First-principles data

cubic RhSi (rhodium monosilicide) [P213] / RPBE on rescaled r²SCAN geometries (remark: not checked against measurements) / bulk ballistic conductance per unit area along [111] at 300 K: 0.105 ×10¹⁵ S/m²
hexagonal WC (tungsten monocarbide) [P-6m2] / r2SCAN (remark: not checked against measurements) / bulk ballistic conductance per unit area along [1-100] at 300 K: 0.264 ×10¹⁵ S/m²
cubic W (wolfram) [Im-3m] / RPBE on rescaled r²SCAN geometries (remark: not checked against measurements) / bulk ballistic conductance per unit area along [100] at 300 K: 0.901 ×10¹⁵ S/m²
tetragonal Mo2N (dimolybdenum nitride) [I41/amd] / PBEsol on rescaled r²SCAN geometries (remark: not checked against measurements) / bulk ballistic conductance per unit area along [010] at 300 K: 0.954 ×10¹⁵ S/m²
cubic Mo3Si (trimolybdenum silicide) [Pm-3n] / RPBE on rescaled r²SCAN geometries (remark: not checked against measurements) / bulk ballistic conductance per unit area along [10-1] at 300 K: 0.764 ×10¹⁵ S/m²
Ir [Fm-3m] / PBEsol + non-self-consistent spin-orbit coupling on rescaled r²SCAN geometries (remark: not checked against measurements) / bulk ballistic conductance per unit area along [10-1] at 300 K: 1.94 ×10¹⁵ S/m²
cubic CoAl (cobalt monoaluminide) [Pm-3m] / PBEsol (remark: not checked against measurements) / bulk ballistic conductance per unit area along [1-21] at 300 K: 0.447 ×10¹⁵ S/m²
Ta [Im-3m] / PBEsol on rescaled r²SCAN geometries (remark: not checked against measurements) / bulk ballistic conductance per unit area along [001] at 300 K: 1.85 ×10¹⁵ S/m²
cubic RhAl (rhodium aluminide) [Pm-3m] / PBEsol on rescaled r²SCAN geometries (remark: not checked against measurements) / bulk ballistic conductance per unit area along [10-1] at 300 K: 0.423 ×10¹⁵ S/m²
hexagonal Os (osmium) [P63/mmc] / RPBE on rescaled r²SCAN geometries (remark: not checked against measurements) / bulk ballistic conductance per unit area along [11-20] at 300 K: 1.17 ×10¹⁵ S/m²
cubic NiSi2 (nickel disilicide) [Fm-3m] / RPBE on rescaled r²SCAN geometries (remark: not checked against measurements) / bulk ballistic conductance per unit area along [011] at 300 K: 0.595 ×10¹⁵ S/m²
NbSi2 [P6222] / PBEsol on rescaled r²SCAN geometries (remark: not checked against measurements) / bulk ballistic conductance per unit area along [1-210] at 300 K: 0.360 ×10¹⁵ S/m²